DFT results

Pt3Au6ZnHg2 [Cmm2], -1% biaxial strain in the (100) plane by r²SCAN → a 4.159 Å, lattice constant b 12.27 Å, c lattice constant 8.054 Å, volumetric mass density 18.05 g/cm³, avg. NN distance rNN 2.763 Å, minimum first-shell distance around Hg 2.780 Å
LuZnAsO [R-3m] by r²SCAN → CBM effective mass 0.28 m₀
PtNi2Ga [P4/mmm] by LDA → E_f -0.41 eV per atom
Sr3PdAs4 [Immm], +2.4% biaxial strain in the (001) plane by SOGGA → electronic DOS in a window of about ±0.2 eV centered on the Fermi energy 0.284 states/eV per atom, energy difference ΔE with respect to the unstrained lattice 7.829 meV per atom, mean biaxial stress (tension positive) 2.010 GPa